Calculations on TlBaCaY(C$_{2}$O$_{4}$)$_{4}$·8H$_{2}$O (C2) with HSE06 yield a calculated least direct gap of 4.60 eV and a calculated band gap with spin-orbit coupling of 4.57 eV.

With r²SCAN+U, we obtain for La$_{8}$Mg$_{4}$Ga$_{2}$Ge$_{2}$O$_{23}$ (P1) a formation energy of -3.2 eV per atom.

With PBEsol, we obtain for Ta2ReC2 (I4/mmm) a density of 16.05 g/cm³, an energy above competing phases of 120 meV/atom and a states at Fermi level of 0.57 per eV per atom.

With r²SCAN+rVV10, we obtain for ZrMo$_{3}$Te$_{6}$I$_{2}$ (P6$_{3}$/mmc) a shear modulus of 24 GPa and a Young's modulus of 59 GPa.

Calculations on CrB-type YSi (Cmcm) with r2SCAN yield an elongation of the equilibrium shape of 1.12, a flatness of the equilibrium shape of 1.05, a share of the equilibrium shape on its main form of face of 63 %, a mean surface energy of the equilibrium shape of 1.17 J/m², a formation energy of a 5 nm particle of -0.686 eV per atom and a sphericity of the equilibrium shape of 0.89.

Calculations on Hf$_{16}$Ta$_{4}$TlC$_{16}$Sb$_{8}$ (P-3m1) with r²SCAN+rVV10 yield an energy above competing phases of 38 meV/atom and a states at Fermi level of 0.29 per eV per atom.

With the study of doping limits (r²SCAN+rVV10, against HSE06's band edges), we obtain for Mg$_{19}$OsS$_{20}$ (Pmmm) a p-type doping limit above the valence-band top of -1.58 eV and a n-type doping limit below the conduction-band bottom of 2.59 eV.

Calculations on Sc3TaO7 (Cmcm) with r2SCAN yield a volume of 11 Å³ per atom.

With r2SCAN, we obtain for MnReO5 (C2/c) a formation energy of -1.8 eV per atom.

With r2SCAN, we obtain for a (120)-oriented surface of VO (Pmmn) a surface energy of 2.0 J/m².

Calculations on NaSr$_{2}$Ir$_{6}$B$_{6}$ (Fddd) with r2SCAN yield a bulk modulus of 176 GPa.

Calculations on a (001)-oriented surface of Ni$_{23}$Ge$_{6}$Te$_{4}$ (Amm2) (no spin) with r²SCAN+rVV10 yield a surface energy of 0.4 J/m².